Calculated properties

gaseous MgBr, name: magnesium monobromide by binary-encounter-Bethe (BEB) theory on G0W0 levels//ωB97X-D3(BJ) (remark: not checked against measurements) → electron energy E_max at peak ionization cross section 48 eV
gaseous AlHCl2, name: dichlorohydridoaluminium by binary-encounter-Bethe (BEB) theory on G0W0 levels//ωB97X-D3(BJ) (remark: not checked against measurements) → electron energy E_max at peak ionization cross section 65 eV